the gas-phase dissociative ionization e⁻ + RhCl2 → RhCl + Cl⁺ + 2 e⁻ was studied in r2SCAN-D4//ωB97X-D3(BJ) (remark: not checked against measurements), where its thermodynamic threshold (T = 0 K) equals 16.50 eV.
the gas-phase dissociative ionization e⁻ + GaMe3(OH2) → GaMe3 + H2O⁺ + 2 e⁻ was studied in r2SCAN-D4//ωB97X-D3(BJ) (remark: not checked against measurements), where its thermodynamic threshold (T = 0 K) equals 12.77 eV.
the reaction WHF4(g) + e⁻ → WHF3(g) + F⁻(g) was studied in r2SCAN-D4//ωB97X-D3(BJ) (remark: not checked against measurements), where its thermodynamic threshold (T = 0 K) equals 1.84 eV.
the gas-phase dissociative electron attachment e⁻ + Nb(OMe) → Nb⁻ + OCH3 was studied in B2GP-PLYP-D3(BJ)//ωB97X-D3(BJ) (remark: not checked against measurements; an atom's spin-orbit lowering may be too small), where its thermodynamic threshold (T = 0 K) equals 3.64 eV.
Within PBE0-D3(BJ)//ωB97X-D3(BJ), the gas-phase reaction e + CHFI → CHF + I⁺ + 2e (remark: not checked against measurements) is found to have a thermodynamic threshold (T = 0 K) of 12.82 eV.
the reaction RuO4(g) + e⁻ → RuO3(g) + O⁻(g) was studied in CCSD(T)//ωB97X-D3(BJ) (remark: not checked against measurements; some of this molecule's thresholds have a large triples correction), where its thermodynamic threshold (T = 0 K) equals 2.50 eV.
Within ωB97M-V//ωB97X-D3(BJ), the gas-phase dissociative ionization e⁻ + AlHEt → AlH⁺ + C2H5 + 2 e⁻ (remark: not checked against measurements) is found to have a thermodynamic threshold (T = 0 K) of 9.79 eV.
the gas-phase dissociative ionization e⁻ + BH(OMe) → B(OMe) + H⁺ + 2 e⁻ was studied in PBE0-D3(BJ)//ωB97X-D3(BJ) (remark: not checked against measurements), where its thermodynamic threshold (T = 0 K) equals 16.14 eV.